Formula & Symmetry & Case & Method & Remark & Result \\
\hline
LaRuFeSi2 & I-4m2 & - & TPSS & doubtful: it includes the strain energy of another functional's geometry & formation enthalpy -0.70 eV atom⁻¹ \\
rhombohedral Cd$_2$Zn$_3$Se$_3$Te$_2$ & R3m, No. 160 & - & SOGGA & - & average volume per atom 26.6 Å³ per atom \\
triclinic C$_{13}$H$_{17}$Cl$_2$N$_5$O$_2$Pt & P$\bar{1}$, No. 2 & - & DFT (LDA) & doubtful: it includes the strain energy of another functional's geometry & formation enthalpy -0.31 eV atom⁻¹ \\
tetragonal YTaO$_4$ & P$\bar{4}$m2, No. 115 & pressure: 7.5 GPa & SevenNet-0 (machine-learned potential) & - & lowest zone-centre optic mode frequency (negative when imaginary) -78.60 cm⁻¹ \\